HSE06 on r2SCAN geometries gives an O atom (bonded to 3 In; 3.59 Å from the defect) at interstitial H (charge -1; as a hydroxyl; nearest metals In at 2.4 Å, In at 2.5 Å, In at 2.5 Å, In at 2.6 Å and Ga at 3.0 Å) in amorphous In-Ga-O with In:Ga = 2:1 (remark: such values missed their lab check; a learned potential made the glass; metals trap two of the electrons, and in HSE06 such forms are almost never as stable as charge +1; includes a lasting rearrangement of the glass; the sign means little, as η is near 1) an electric quadrupole coupling constant C_Q of the O-17 nucleus of 2.56 MHz.
HISS predicts that interstitial O near the interface of amorphous ZrO2 on amorphous Al2O3 (5.3 Å into the amorphous ZrO2 from interface 1, bonded to 3 Zr at charge +2, bonded to 3 Zr at charge -2) (remark: one site in one model; a metastable level in HSE06; not converged with the cell's size; its depth differs with its charge; the same calculation in HSE06 missed its lab check) has a (-1/-2) charge transition level above the VBM of amorphous ZrO₂ of 1.93 eV.
r2SCAN molecular dynamics predicts that one impact of a neutral 5 eV Cl atom on single free layer of graphene (incident along the normal, aimed at a point 0.1 Å from the highest C atom, on a line that passes 0.10 Å from C at the top and 1.36 Å from C at the top, slab at 0 K, depths below the host's highest atom, negative above it) (remark: one trajectory, not a mean) has a kinetic energy carried by the projectile 1.3 fs into the trajectory of 6.10 eV, a kinetic energy carried by the projectile 12.2 fs into the trajectory of 6.14 eV, a kinetic energy carried by the projectile 23.1 fs into the trajectory of 5.40 eV, a kinetic energy carried by the projectile 36.7 fs into the trajectory of 1.25 eV, a kinetic energy carried by the projectile 38.6 fs into the trajectory of 0.57 eV and a kinetic energy carried by the projectile 78.2 fs into the trajectory of 1.13 eV.
r2SCAN predicts that the B–vacancy complex (B_Ge–V_Si) in zincblende Si₀.₅Ge₀.₅ (an ordered alloy, charge +1, C3v symmetry, local vibrational mode: the 3rd highest of 4, in a phonon gap) has a mode kinetic energy fraction on the defect B of 0.33, a fraction of the mode's kinetic energy on a Si atom 2.04 Å from the defect's B atom (largest fraction among 3 such atoms) of 0.15, a fraction of the mode's kinetic energy on a Si atom 2.04 Å from the defect's B atom (2nd largest fraction among 3 such atoms) of 0.13, a squared amplitude of the normalised mass-weighted eigenvector on a Si atom 2.04 Å from the defect B, 3rd largest of 3 such values of 0.12, a mode kinetic energy fraction on the top contributor of 3 nearby Ge atoms of 0.07 and a squared amplitude of the normalised mass-weighted eigenvector on a nearby Ge atom (2nd largest value among 3 such atoms) of 0.06.
ωB97X-D3(BJ) gives the formation of Ru(CH₂CHCH₂)₂(C₂H₅)I from Ru(CH₂CHCH₂)₂ and CH₃CH₂I by gas-phase oxidative addition (remark: the path may end in a higher isomer of the product) an entropy change of the reaction at 298 K and 1 bar of -201.0 J/(mol K) and a zero-point energy difference (products minus reactants) of 14.6 kJ mol⁻¹.
HISS predicts that interstitial carbon near the 4H-SiC(11̄00)/SiO₂ interface (in 4H-SiC at 6.2 Å from interface 2, charge-dependent bonding: 1 C + 2 Si (+2), 4 Si (-2)) (remark: one site in one model; shallow levels aren't counted; the defect moves or rebonds away from this site; its depth differs with its charge) has a trap charge state in equilibrium with E_F at E_v of 4H-SiC of 2 e and a q at E_F = E_CBM (4H-SiC) of -2 e.
optB88-vdW//rev-vdW-DF2 predicts that Br elimination from adsorbed SiH₃Br to adsorbed SiH₃ on Si-terminated ZrSi₂(021) (lattice axes c < a < b) (remark: the same calculation in rev-vdW-DF2 missed its lab check) has a forward activation barrier from the adsorbed reactant of 0.17 eV and a transition-state energy referenced to the vapour-phase reactant of -0.37 eV.
PW6B95-D3(BJ)//ωB97X-D3(BJ) predicts that gaseous Co(SiCl3)(acac) (acac: acetylacetonate) has a doublet–quartet gap, E_doublet − E_quartet of 28.0 kJ mol⁻¹.
transition-state theory on PBEsol with r2SCAN+rVV10's prefactor predicts that a single Ru adatom on Ag(111) under 1.5% of biaxial compression (remark: not checked against measurements; only a scale, as the barrier is under 3 kT) has a Γ_hop per path in the easiest direction at 25 °C of 5.8e+11 s⁻¹, a Γ_hop per path in the easiest direction at 100 °C of 7.1e+11 s⁻¹, a Γ_hop per path in the easiest direction at 250 °C of 9e+11 s⁻¹ and a Γ_hop per path in the easiest direction at 400 °C of 1e+12 s⁻¹.
r2SCAN on HSE06 geometries predicts that the Ge–Mg complex (Ge_Si–Mg_Si) in beta-Si₃N₄ in P6₃/m (charge -1, spin 1/2, about Cs symmetry, nucleus: Ge with 4 N at 1.81 to 1.82 Å, part of the defect, 1.82 Å from the atom with the most spin) has a ⁷³Ge NQCC (eQV_zz/h) of -10.8 MHz and a local spin population from Voronoi analysis of -0.003 electrons.
optB88-vdW//rev-vdW-DF2 gives the MoOCl₄* → MoOCl₃* + Cl* step on Si-terminated Mo₃Si(110) at a CH₃ precoverage of 5.9 nm⁻² (A = 1.35 nm²) (remark: the same calculation in rev-vdW-DF2 missed its lab check on clean surfaces' barriers; the layer rearranges into a higher form than its reference, and a lower one may exist; no saddle, and the path may rise further) a maximum energy along the proposed reaction path, relative to the gas-phase reactant of -2.26 eV.
HSE06 predicts that interstitial In (Inᵢ) in zincblende AlAs (in the lowest-lying minimum on its diffusion path) (remark: a rival form or path lies close; not checked against measurements) has an Ω_rel for q = +1 with E_F at the valence-band maximum of 24.7 Å^3 and a relaxation volume at charge +1, Fermi level at the bottom of the conduction band of 21.3 Å^3.